Simulation summary

formula; symmetry; theory; remark; energy of mixing from TaNO and NbNO in the P21/c structure [meV/atom]
Ta3NbN4O4; No. 1; HSE06 hybrid DFT; doubtful: it includes the strain energy of another functional's geometry; 0.169